Calculated properties

DFT (r2SCAN) gives Mg3CuZn8 [R3m] a Cu 3d projected DOS at the Fermi level (states/eV per Cu atom) of 0.073 and a Zn 3d projected DOS at the Fermi level (states/eV per Zn atom) of 0.006.
DFT (r2SCAN) gives La$_4$RhGa$_{12}$ [Im$\bar{3}$m, cubic] a La 5d projected DOS at the Fermi level (states/eV per La atom) of 0.39, a La 4f projected DOS at the Fermi level (states/eV per La atom) of 0.098, a Rh 4d projected DOS at the Fermi level (states/eV per Rh atom) of 0.45, a Ga 4s projected DOS at the Fermi level (states/eV per Ga atom) of 0.057 and a Ga 4p projected DOS at the Fermi level (states/eV per Ga atom) of 0.25.